Crystal, Space group, Method, Birefringence within the layers
Hg3MoO4, "C2/c, #15", derived from perturbation theory for the dielectric response (r²SCAN), 1.112